DFT results

Crystal, Symmetry, Functional, Cohesive energy [eV atom⁻¹], experiment
GeO2, I41/amd, AFQMC, 4.968, GeO2 (phase not stated): cohesive energy = 340.9 kcal/mol (atomization energy per formula unit)
CsH2N, "P1, No. 1", AFQMC, 2.968, -
KBO2, I-42d, AFQMC, 5.386, -
ordered K0.5Rb0.5HF2, "I422, No. 97", AFQMC, 3.645, -